Simulation summary

With r²SCAN+rVV10, we obtain for Ba3Sb2 [Pnma] a K0 of 28 GPa. With r²SCAN+rVV10, we obtain for B2CS2Si [#160] a K0 of 74 GPa.